Calculated properties

Calculations on cubic In2MnO4 in Fd-3m, cubic with r2SCAN+U and HSE06 yield a highest polar longitudinal optical phonon frequency of 585 1/cm.

Calculations on trigonal Cd5Te4Se in P3m1, trigonal with r2SCAN and r2SCAN+rVV10 yield a highest polar longitudinal optical phonon frequency of 192 1/cm.